Compound; Space group; Case; Theory; Seebeck coefficient S at T = 900 K and doping concentration 1e+18 cm⁻³ [μV/K]; Seebeck coefficient S at T = 900 K and doping concentration 1e+19 cm⁻³ [μV/K]; Seebeck coefficient S at T = 900 K and doping concentration 1e+20 cm⁻³ [μV/K]
BaZnPF; P4/nmm; n-type carriers; HSE06 with spin–orbit coupling; -511; -316; -130